| Formula | System | Functional | Remark | Result |
|---|---|---|---|---|
| clean TiN(100) | surface Ti atom (bonded to H and 5 N; 0.1 Å above the adsorbate-free surface's top heavy atom) beside reacted HCl (split into Cl (on Ti) and H (on Ti)), 0.86 nm⁻² coverage | RPBE ΔSCF on r2SCAN+rVV10 geometries | its lab check passed, but had no case like this; its calibration, in a metal, may not carry over; other products may be lower | BE(Ti 2p3/2) relative to the Fermi edge with single-line experimental calibration 454.95 eV |
| clean C54-TiSi2(001) | surface Ti atom (bonded to 8 Si, and to Cl of the adsorbate; 0.1 Å above the adsorbate-free surface's top heavy atom; one of 2 alike) beside intact adsorbed TaCl5, 0.64 nm⁻² coverage | RPBE ΔSCF on r2SCAN+rVV10 geometries | its lab check passed, but had no case like this; the thin slab distorts; the surface is metastable, as it has a lower form; its calibration, in a metal, may not carry over; at best metastable, as a reacted form is lower | BE(Ti 2p3/2) relative to the Fermi edge with single-line experimental calibration 454.05 eV |
| bare rutile TiO2(110) | surface Ti atom (bonded to 5 O, and to N of the adsorbate; 1.1 Å below the adsorbate-free surface's top heavy atom) beside the adsorbed product of the step Hf(NMe2)4 → Hf(NMe2)3* + NMe2*, coverage 0.87 per nm² | HSE06 ΔSCF on r2SCAN+rVV10 geometries | its lab check passed, but had no case like this; its calibration, in a metal, may not carry over; the product may have lower forms; less sure, as electrons probably drifted into a level that the hole pulls down; less sure for a transition metal in a compound | Ti 2p3/2 BE (vs. E_vac of the adsorbate-free surface, one-point calibration to experiment) 464.13 eV |